Simulation summary

PBEsol predicts that Ir_6/SiO2(101) (α-cristobalite, 4.9 NH2 nm⁻²) (most stable cluster geometry obtained, surface reaction not included) (remark: the same calculation in r2SCAN+rVV10 missed its lab check; may include a change of the surface itself; includes a change of depth between the clusters; rests on an intact structure that is metastable against reacting with the surface; the program warned about an electronic state; the surface is metastable, as it has a lower form) has a splitting energy into 4-atom + 2-atom adsorbed clusters of 3.47 eV.